DFT results

Crystal; System; Method; Remark; Work function after adsorption [eV]
clean RuAl(110) slab; intact adsorbed NMe3, coverage 1.00 per nm²; r2SCAN on r2SCAN+rVV10 geometries; -; 3.76
Ir(111) slab with a p(2×2) array of O adatoms in threefold fcc positions (¼ monolayer); reacted AlMe2(OiPr) (split into C4H10AlO (on Ir and O) and CH3 (on O)), coverage 0.98 per nm²; r2SCAN on r2SCAN+rVV10 geometries; other products may be lower; 4.58
bare CoSi2(111), ending in a Si-Co-Si trilayer; reacted GaEt3 (split into C4H10Ga (on Co and Si) and C2H5 (on Si)), coverage 0.91 per nm²; r2SCAN on r2SCAN+rVV10 geometries; other products may be lower; 4.77
bare Ru(0001); intact adsorbed SiH2, coverage 0.99 per nm²; r2SCAN on r2SCAN+rVV10 geometries; "partly dissociated, with a bond stretched by over 18%; at best metastable, as a reacted form is lower"; 4.90
bare W(110); reacted AsH3 (split into As (on W) and 3 × H (on W)), coverage 0.88 per nm²; r2SCAN on r2SCAN+rVV10 geometries; other products may be lower; 4.90
clean NiSi(010) (Pnma setting, b the shortest axis); intact adsorbed O3, coverage 0.89 per nm²; r2SCAN on r2SCAN+rVV10 geometries; "the thin slab distorts; the surface is metastable, as it has a lower form; at best metastable, as a reacted form is lower"; 5.20
clean Mo(110) surface; reacted GaMe3 (split into CH3Ga (on Mo) and 2 × CH3 (on Mo)), coverage 0.89 per nm²; r2SCAN on r2SCAN+rVV10 geometries; other products may be lower; 4.12
clean NiAl(110) slab; reacted SiBr4 (split into Br3Si (on Al and Ni) and Br (on Al and Ni)), coverage 1.08 per nm²; r2SCAN on r2SCAN+rVV10 geometries; other products may be lower; 4.89
bare Cu(111); intact adsorbed O2, coverage 1.14 per nm²; r2SCAN on r2SCAN+rVV10 geometries; -; 5.27
clean TiN(100) slab; adsorbed atomic Cl, coverage 0.86 per nm²; r2SCAN on r2SCAN+rVV10 geometries; -; 3.64